First-principles data

- ZnGaInO₄ in P2/m, Mg–O defect pair (Mg_Zn–Oᵢ), +2 charge state, Ga and Zn arranged in ordered rows: r2SCAN q_Bader(Zn) for one atom 3.1 Å from the defect center 1.33 e, q_Bader(In) for one atom 3.2 Å from the defect center 1.94 e, average Bader charge of 2 O atoms 3.3 Å from the defect center -1.28 e, q_Bader(In) for one atom 3.4 Å from the defect center 1.94 e, q_Bader(O) for one atom 3.4 Å from the defect center -1.27 e, q_Bader(O) for one atom 3.6 Å from the defect center -1.25 e
- hydroxyl-terminated wurtzite ZnO(0001) with bridging OH at a surface density of 5.6 nm⁻², surface Zn atom (bonded to 3 O, and to O of the adsorbate; 1.2 Å below the adsorbate-free surface's top heavy atom) beside reacted EtOH (split into C2H5O (on Zn) and H (on O)), at a coverage of 0.92/nm²: r2SCAN on r2SCAN+rVV10 geometries (remark: the slab has an unscreened polarization field; other products may be lower) ground-state partial charge on Zn from Bader analysis 1.29 e, q_Bader(Zn) with the core hole (hole charge included) 1.87 e